When Rb3InV2O8 [P-3m1] is calculated with r²SCAN, the Vzz at the In nucleus is 0.21 ×10²¹ V/m², the EFG asymmetry (In) is 0.00, the abs(CQ) for In is 3.87 MHz, the highest pure quadrupole resonance frequency of indium is 0.646 MHz, the Vzz at the V nucleus is -1.91 ×10²¹ V/m² and the EFG asymmetry (V) is 0.00.
When ScHgKF6 [P-31c, no. 163] is calculated with r²SCAN, the Vzz at the K nucleus is 0.28 ×10²¹ V/m², the EFG asymmetry (K) is 0.00, the abs(CQ) for K is 0.415 MHz, the highest pure quadrupole resonance frequency of potassium is 0.208 MHz, the Vzz at the Sc nucleus is 1.47 ×10²¹ V/m² and the EFG asymmetry (Sc) is 0.00.
When BGSe (BaGa4Se7) [Pc, no. 7] is calculated with r2SCAN+rVV10, the Vzz at the Ba nucleus is -3.73 ×10²¹ V/m², the EFG asymmetry (Ba) is 0.90, the abs(CQ) for Ba is 21.3 MHz and the highest pure quadrupole resonance frequency of barium is 12.0 MHz.
When HfTaAs3O12 [R3c, no. 161] is calculated with r²SCAN, the Vzz at the Hf nucleus is 5.32 ×10²¹ V/m², the EFG asymmetry (Hf) is 0.00, the abs(CQ) for Hf is 434 MHz, the highest pure quadrupole resonance frequency of hafnium is 92.9 MHz, the Vzz at the Ta nucleus is -0.45 ×10²¹ V/m² and the EFG asymmetry (Ta) is 0.00.
When Rb2B2S7 [C2/c, no. 15] is calculated with r2SCAN+rVV10, the Vzz at the Rb nucleus is 1.98 ×10²¹ V/m², the EFG asymmetry (Rb) is 0.34, the abs(CQ) for Rb is 6.40 MHz, the highest pure quadrupole resonance frequency of rubidium is 3.26 MHz, the Vzz at the B nucleus is -0.23 ×10²¹ V/m² and the EFG asymmetry (B) is 0.94.
When Ga3Zn4Pt4 [Immm, no. 71] is calculated with r²SCAN, the Vzz at the Zn nucleus is -6.19 ×10²¹ V/m², the EFG asymmetry (Zn) is 0.31, the abs(CQ) for Zn is 18.3 MHz and the highest pure quadrupole resonance frequency of zinc is 5.38 MHz.
We ran r²SCAN on NbPd2Au [Pmmn] and found that its Vzz at the Nb nucleus is 2.44 ×10²¹ V/m², its EFG asymmetry (Nb) is 0.76, its abs(CQ) for Nb is 18.9 MHz, its highest pure quadrupole resonance frequency of niobium is 3.00 MHz, its Vzz at the Pd nucleus is 1.24 ×10²¹ V/m² and its EFG asymmetry (Pd) is 0.65.
We ran r2SCAN+rVV10 on C26H10F2N4Se2 [P-1] and found that its Vzz at the Se nucleus is -45.4 ×10²¹ V/m², its EFG asymmetry (Se) is 0.75, its Vzz at the F nucleus is 27.5 ×10²¹ V/m² and its EFG asymmetry (F) is 0.20.